Calculated properties

## Sr2AuN (R-3m, #166)
DFT-r2SCAN results
C11: 81.5 GPa
C12: 28.9 GPa
C13: 31.2 GPa
C33: 87.5 GPa
C44: 28.7 GPa
C14: 9.1 GPa